Calculated properties

- Fe4Ti2O9 in Cc: r2SCAN+U energy of a vacancy of O in a face 2.64 eV
- β-NiUO4, element: O, face: (1 2 1): r2SCAN+U energy of a vacancy of O in a face 3.06 eV
- Ba3VO5 in I4/mcm: r2SCAN+U energy of a vacancy of O in a face 4.88 eV
- K2U2O7 in P21/c: DFT-r2SCAN energy of a vacancy of O in a face 3.74 eV
- CuScW2O8 in P2/c, element: O: DFT-r2SCAN energy of a vacancy of O in a face 4.35 eV
- BaSnTeO6 in P312, element: O, face: (1 1 2): DFT-r2SCAN energy of a vacancy of O in a face 0.90 eV
- rhodonite (MnSiO3) in P-1: r2SCAN+U energy of a vacancy of O in a face 5.28 eV
- brannerite-type MgV2O6: DFT-r2SCAN energy of a vacancy of O in a face 3.04 eV
- SnVO4 in I41md, element: O: r2SCAN+U energy of a vacancy of O in a face 2.75 eV
- Al2MoO6 in P42/mnm: r2SCAN+U energy of a vacancy of O in a face 0.55 eV
- ScGaO3 in C2/m, element: O, face: (0 1 0): DFT-r2SCAN energy of a vacancy of O in a face 3.32 eV
- Co2V2O7 in P21/c: r2SCAN+U energy of a vacancy of O in a face 3.41 eV
- Co3O2(BO3) in Pbam: r2SCAN+U energy of a vacancy of O in a face 1.85 eV
- BaZrTeO6 in P312, element: O, face: (1 1 0): DFT-r2SCAN energy of a vacancy of O in a face 0.59 eV
- Sr5Ta4O15 in P-3m1: DFT-r2SCAN energy of a vacancy of O in a face 6.08 eV
- YRuO3 in Pnma: DFT-r2SCAN energy of a vacancy of O in a face 3.59 eV
- Sc2TiO5 in Cmc21, element: O: r2SCAN+U energy of a vacancy of O in a face 5.84 eV
- YVO4 in I41/amd: DFT-r2SCAN energy of a vacancy of O in a face 4.99 eV
- CrSnAsO6 in P312, element: O: r2SCAN+U energy of a vacancy of O in a face 0.95 eV
- BaMn2V2O8 in I41/acd: r2SCAN+U energy of a vacancy of O in a face 4.25 eV
- MgVO3 in P-1, element: O: r2SCAN+U energy of a vacancy of O in a face 3.88 eV
- Tl2VO3 in Cmc21, element: O: r2SCAN+U energy of a vacancy of O in a face 4.20 eV
- SrZrO3 in Cmcm: DFT-r2SCAN energy of a vacancy of O in a face 5.99 eV
- HfVO4 in C2/m: r2SCAN+U energy of a vacancy of O in a face 3.52 eV
- Ca2WO5 in P21/c: DFT-r2SCAN energy of a vacancy of O in a face 4.70 eV
- calcite-type VBO3, element: O, u: V 3: r2SCAN+U with 3 eV on V energy of a vacancy of O in a face 4.04 eV
- Mg2VO3 in P-3m1: DFT-r2SCAN energy of a vacancy of O in a face 5.69 eV
- Ti2VO5 in C2/c, element: O, face: (1 0 0): r2SCAN+U energy of a vacancy of O in a face 4.65 eV
- BaV4O8 in C2/m: r2SCAN+U energy of a vacancy of O in a face 4.34 eV
- CaV3O8 in P21/m, element: O: r2SCAN+U energy of a vacancy of O in a face 2.29 eV
- HfV2O6 in Pbcn, element: O: r2SCAN+U energy of a vacancy of O in a face 3.19 eV
- Sc3CrO6 in R-3: DFT-r2SCAN energy of a vacancy of O in a face 4.24 eV